Calculated properties

At the DFT (r2SCAN) level, Mn substituting for Ni in NiPo (P63/mmc) (1 in 16) shows a D(E) averaged from about 0.4 eV below to about 0.4 eV above EF of 0.612 states/eV per atom, a spin polarization P close to the Fermi level of -1.51 %, a total spin magnetic moment of the cell of 4.128 Bohr magnetons and a largest single-site spin moment (m_max) of 4.072 Bohr magnetons.
At the rev-vdW-DF2 level, an Al dopant on an In site (12-fold site) in HfCoIn5 (P4/mmm, tetragonal) (substitution level 1/20) shows a D(E) averaged from about 0.4 eV below to about 0.4 eV above EF of 0.485 states/eV per atom.